bare Co(0001), surface Co atom (bonded to 9 Co, and to Si of the adsorbate; level with the adsorbate-free surface's top heavy atom; one of 3 alike) beside reacted SiMe3Cl (split into C2H6Si (on Co), CH3 (on Co) and Cl (on Co)), coverage 1.19 per nm² by RPBE ΔSCF on r²SCAN+rVV10 geometries (remark: its lab check passed, but had no case like this; other products may be lower; about the mean of a spin-split line) -> binding energy offset of the cobalt 2p3/2 photoemission peak from the substrate's own peak -0.05 eV
clean CoSi2(111) with the surface stacking sequence Si/Co/Si, surface Co atom (bonded to 7 Si, and to Cl of the adsorbate; 0.5 Å below the adsorbate-free surface's top heavy atom; one of 2 alike) beside reacted SiCl4 (split into Cl2Si (on Co) and 2 × Cl (on Co and Si)), coverage 0.91 per nm² by RPBE ΔSCF on r²SCAN+rVV10 geometries (remark: its lab check passed, but had no case like this; other products may be lower) -> binding energy offset of the cobalt 2p3/2 photoemission peak from the substrate's own peak -0.25 eV